{"formula": "ordered Cd0.75Zn0.25Se0.75Te0.25", "sg": "Cm", "case": "(010) slab, 8.6 Å film", "xc": "HISS", "theoretical smallest direct gap [eV]": 2.761}
{"formula": "ordered TaMoSe3.5Te0.5", "sg": "Pm", "case": "neutral antisite Se on the Mo sublattice (next to 5 Se and 1 Te), 24-atom cell", "xc": "rVV10", "density of states within about 0.4 eV of the Fermi level [states/eV per atom]": 0.482}
{"formula": "Ba3Mg4Zn4", "sg": "I-42m", "case": "K dopant on a Ba site, 1 in 9", "xc": "PET-OMat-S (machine-learned potential)", "substitution energy [eV]": 0.88}
{"formula": "YLuCu2C2", "sg": "Fmmm", "xc": "vdW-DF", "theoretical band gap [eV]": 0.00}
{"formula": "Ba2CuO4", "sg": "I4/mmm", "case": "neutral O vacancy (next to 1 Cu), 35-atom cell, from the pure elements", "xc": "hybrid DFT (HSE06)", "remark": "doubtful: it includes the strain energy of another functional's geometry", "formation energy [eV]": -0.15}
{"formula": "MgLi2SiS4", "sg": "I-42m", "xc": "DFT (LDA)", "hole mass (harmonic mean over directions) [m_e]": 1.427}
{"formula": "CaPtP", "sg": "P-6m2", "case": "(11-20) slab, 4.0 Å film", "xc": "DFT (r2SCAN)", "mean distance to the nearest neighbour [Å]": 2.465, "distance between the film's outermost nuclei [Å]": 2.704, "shortest distance between two atoms [Å]": 2.254}
{"formula": "Ca2GaAl2", "sg": "C2/m", "case": "(010) surface, 4.5 Å film", "xc": "DFT (r2SCAN)", "surface energy [J/m²]": 0.90}
{"formula": "Sr3Al2Si2", "sg": "Immm", "case": "(010) slab, 7.1 Å film", "xc": "HSEsol", "work function [eV]": 3.35}
{"formula": "Ba2MgGa4Al3", "sg": "C222", "xc": "DFT (LDA)", "density of states within about 0.4 eV of the Fermi level [states/eV per atom]": 0.320}
{"formula": "MgScPd6", "sg": "P4/mmm", "xc": "DFT (r2SCAN)", "lattice constant a [Å]": 3.960, "lattice constant c [Å]": 7.887}
{"formula": "Ba2Sr4N3H3", "sg": "C2/m", "xc": "hybrid DFT (HSE06)", "elastic Debye temperature [K]": 267.7}
{"formula": "MgIn6Sn2", "sg": "P-3m1", "xc": "DFT (r2SCAN)", "remark": "doubtful", "density of states within about 0.2 eV of the Fermi level [states/eV per atom]": 0.377}
{"formula": "cristobalite-type GeO2", "sg": "P41212", "case": "neutral Ge vacancy, 24-atom cell, O-rich", "xc": "hybrid DFT (HSE06)", "remark": "doubtful: it includes the strain energy of another functional's geometry", "formation energy [eV]": 7.37}
{"formula": "Rb6HgS4", "sg": "P63mc", "case": "Au dopant on a Hg site, 1 in 4", "xc": "hybrid DFT (HSE06)", "theoretical widest gap near the Fermi level [eV]": 1.140, "theoretical gap between filled and empty levels [eV]": 0.746, "net spin moment of the cell [μB]": 1, "largest spin moment on one atom [μB]": 0.273}
{"formula": "Hf2PtS3Se3", "case": "P dopant on a Se site (site 1 of 3) in a sheet, 1 in 9", "xc": "DFT (r2SCAN)", "remark": "doubtful", "work function [eV]": 5.98}
{"formula": "Ta3Mo2Rh", "sg": "Cmmm", "case": "(010) slab, 20.1 Å film", "xc": "vdW-DF-cx", "remark": "doubtful: it includes the strain energy of another functional's geometry", "surface energy [J/m²]": 3.67}
{"formula": "Zr3NbSi4C8", "sg": "Pm", "case": "neutral Si vacancy (site 4 of 4), 32-atom cell, from the pure elements", "xc": "OFR2", "remark": "doubtful: it includes the strain energy of another functional's geometry", "formation energy [eV]": 3.65}
{"formula": "TiPd2Zn", "sg": "I4/mmm", "case": "vanadium dopant on a Ti site, 1 in 8", "xc": "DFT (r2SCAN)", "spin polarisation near the Fermi level [%]": 6.84, "net spin moment of the cell [μB]": 2.104, "largest spin moment on one atom [μB]": 2.174}
{"formula": "La2Cu2O5", "sg": "Pbam", "case": "Nb substituting for La, 1 in 8", "xc": "DFT (r2SCAN)", "substitution energy [eV]": 2.44}
{"formula": "BaZnSe2", "sg": "Pnma", "case": "(001) slab, 15.2 Å film", "xc": "hybrid DFT (HSE06)", "mean distance to the nearest neighbour [Å]": 2.593, "distance between the film's outermost nuclei [Å]": 14.13, "shortest distance between two atoms [Å]": 2.340}
{"formula": "SrCa2Zn2Ga2", "sg": "R-3m", "xc": "BLYP", "remark": "doubtful", "density of states within about 0.4 eV of the Fermi level [states/eV per atom]": 0.433}
{"formula": "Nb3VGa2C2", "sg": "P3m1", "xc": "MACE-MPA-0 (machine-learned potential)", "shear modulus (Hill average) [GPa]": 84.39, "Young's modulus (Hill average) [GPa]": 216.6, "elastic constant C11 [GPa]": 277.6, "elastic constant C12 [GPa]": 114.7, "elastic constant C13 [GPa]": 124.3, "elastic constant C33 [GPa]": 224.5}
{"formula": "SrCaPdGa", "sg": "Amm2", "case": "(110) slab, 10.7 Å film", "xc": "PET-OMat-S (machine-learned potential)", "surface energy [J/m²]": 0.55}